- Hf on Mo's site beside an adatom of H in free-standing monolayer 2H-MoTe2: rev-vdW-DF2 (remark: the same atoms are lower as another defect; not checked against measurements) E_bind (neutral pair from neutral constituents, > 0 is attractive) 1.18 eV
- adjacent Co-on-Mo and O-on-S substitution pair in suspended monolayer 2H-MoS2: rev-vdW-DF2 (remark: not checked against measurements) E_bind (neutral pair from neutral constituents, > 0 is attractive) 0.34 eV